Computed values

When Cu2HgGeS2Te2 in C2 (under biaxial strain of -2% in the (010) plane) is calculated with DFT (r2SCAN) (remark: without LO-TO splitting), the maximum zone-center phonon frequency (no LO-TO splitting) is 345 cm-1.
We ran DFT (r2SCAN) on α-NaFeO2-type SrHfN2 (remark: without LO-TO splitting) and found that its maximum zone-center phonon frequency (no LO-TO splitting) is 619 cm-1.
When ZnAl2SnP4 in I-42m (cell parameters taken from ZnAl2SnAs4) is calculated with DFT (PBEsol) (remark: without LO-TO splitting), the maximum zone-center phonon frequency (no LO-TO splitting) is 366 cm-1.
We ran DFT (PBEsol) on Cd2STe in Pmn21 (at 1 GPa) (remark: without LO-TO splitting) and found that its maximum zone-center phonon frequency (no LO-TO splitting) is 277 cm-1.
We ran SevenNet-l3i5+D3(BJ) (machine-learned potential) on SO3 in P21/c (remark: without LO-TO splitting) and found that its maximum zone-center phonon frequency (no LO-TO splitting) is 1431 cm-1.
When CdZn3O4 in P-4m2 (-1% [001] uniaxial strain) is calculated with DFT (r2SCAN) (remark: without LO-TO splitting), the maximum zone-center phonon frequency (no LO-TO splitting) is 536 cm-1.
When Li3ClI2 in Imm2 is calculated with WC (remark: without LO-TO splitting), the maximum zone-center phonon frequency (no LO-TO splitting) is 386 cm-1.
We ran DFT (PBEsol) on LuNbO4 in Pban (remark: without LO-TO splitting) and found that its maximum zone-center phonon frequency (no LO-TO splitting) is 770 cm-1.
When In3GaSbAs3 in Amm2 is calculated with PET-OMat-S (machine-learned potential) (remark: without LO-TO splitting), the maximum zone-center phonon frequency (no LO-TO splitting) is 218 cm-1.
We ran DFT (PBEsol) on RbAlSbH in P3m1 (remark: without LO-TO splitting) and found that its maximum zone-center phonon frequency (no LO-TO splitting) is 1579 cm-1.
We ran DFT (r2SCAN) on Hf3TaC in Pm-3m (remark: without LO-TO splitting) and found that its maximum zone-center phonon frequency (no LO-TO splitting) is 541 cm-1.
When In4Se5S in Pm is calculated with PET-MAD-S 1.6 (machine-learned potential) (remark: without LO-TO splitting), the maximum zone-center phonon frequency (no LO-TO splitting) is 334 cm-1.